Formula, Space group, Theory, Result
silver ferrite (AgFeO2), C2/c, r2SCAN+U, Fe–O nearest-neighbor distance 2.02 Å; Ag–O nearest-neighbor distance 2.13 Å
MoMn8Ru3, P3m1, DFT-r2SCAN, dNN(Mn–Mn) 2.29 Å; Mn–Ru nearest-neighbor distance 2.76 Å; Mo–Ru nearest-neighbor distance 2.78 Å
Ba2Ag2Au, Amm2, DFT-r2SCAN, Ag–Au nearest-neighbor distance 2.91 Å; dNN(Ag–Ag) 2.92 Å; Ba–Ag nearest-neighbor distance 3.34 Å; Ba–Au nearest-neighbor distance 3.36 Å
Co5Sn7, I4mm, DFT-r2SCAN, Co–Sn nearest-neighbor distance 2.50 Å
Ti4VSiSb2, I4/mcm, DFT-r2SCAN, dNN(Si–Si) 2.53 Å; dNN(V–V) 2.53 Å; Ti–Si nearest-neighbor distance 2.63 Å; V–Sb nearest-neighbor distance 2.68 Å
C12H8Cu3N14O6, P-1, r2SCAN+rVV10, Cu–N nearest-neighbor distance 1.98 Å
C16H10ClCuN5O, P-1, r2SCAN+rVV10, C–H nearest-neighbor distance 1.08 Å; dNN(N–N) 1.16 Å; C–O nearest-neighbor distance 1.29 Å; C–N nearest-neighbor distance 1.30 Å; dNN(C–C) 1.37 Å; C–Cl nearest-neighbor distance 1.75 Å
Mg2Mn3CrS8, C2/m, DFT-r2SCAN, Mn–S nearest-neighbor distance 2.34 Å; Cr–S nearest-neighbor distance 2.41 Å; Mg–S nearest-neighbor distance 2.41 Å
Pd3PtTe, C2/m, DFT-r2SCAN, Pd–Te nearest-neighbor distance 2.61 Å; Pt–Te nearest-neighbor distance 2.61 Å
ScNi2P2, P-3m1, DFT-r2SCAN, Ni–P nearest-neighbor distance 2.21 Å; Sc–P nearest-neighbor distance 2.68 Å
LaPd8Ga4, I4/mmm, DFT-r2SCAN, Pd–Ga nearest-neighbor distance 2.59 Å; La–Pd nearest-neighbor distance 2.99 Å
Sr2MnTaO6, C2/m, r2SCAN+U, Mn–O nearest-neighbor distance 1.93 Å; Ta–O nearest-neighbor distance 1.96 Å; Sr–O nearest-neighbor distance 2.51 Å
Y2RuZn2, C2/m, DFT-r2SCAN, Ru–Zn nearest-neighbor distance 2.53 Å; dNN(Zn–Zn) 2.57 Å; Y–Ru nearest-neighbor distance 2.86 Å
Li4PdZrO6, C2, DFT-r2SCAN, Li–O nearest-neighbor distance 2.01 Å; Pd–O nearest-neighbor distance 2.02 Å; Zr–O nearest-neighbor distance 2.10 Å
TaBe12, I4/mmm, DFT-r2SCAN, dNN(Be–Be) 2.10 Å; Ta–Be nearest-neighbor distance 2.57 Å
BaMgPd2, R-3m, DFT-r2SCAN, Mg–Pd nearest-neighbor distance 2.69 Å; Ba–Pd nearest-neighbor distance 3.25 Å
Y8PdZn2, C2/m, DFT-r2SCAN, Y–Zn nearest-neighbor distance 2.83 Å; Y–Pd nearest-neighbor distance 2.94 Å
Y6Sb3PSe2, C2/m, r2SCAN+rVV10, Y–P nearest-neighbor distance 2.82 Å; Y–Se nearest-neighbor distance 2.94 Å; Y–Sb nearest-neighbor distance 2.99 Å
Y3Au2In2, Cmmm, DFT-r2SCAN, dNN(Au–Au) 2.78 Å; Au–In nearest-neighbor distance 2.89 Å; Y–Au nearest-neighbor distance 3.00 Å; Y–In nearest-neighbor distance 3.32 Å
SrCuIn, C2/m, DFT-r2SCAN, dNN(Cu–Cu) 2.64 Å; Cu–In nearest-neighbor distance 2.64 Å; Sr–Cu nearest-neighbor distance 2.97 Å
Cs2RbMn2Cl7, I4/mmm, r2SCAN+U+rVV10, Mn–Cl nearest-neighbor distance 2.51 Å; Cs–Cl nearest-neighbor distance 3.46 Å; Rb–Cl nearest-neighbor distance 3.52 Å
Ba2MgV2Si4O14, P1, r2SCAN+U, Si–O nearest-neighbor distance 1.59 Å; V–O nearest-neighbor distance 1.80 Å; Mg–O nearest-neighbor distance 1.95 Å; Ba–O nearest-neighbor distance 2.71 Å
BaLaCl4, C2/c, r2SCAN+rVV10, La–Cl nearest-neighbor distance 2.98 Å; Ba–Cl nearest-neighbor distance 3.14 Å
BaZrP2, R-3m, r2SCAN+rVV10, Zr–P nearest-neighbor distance 2.70 Å; Ba–P nearest-neighbor distance 3.17 Å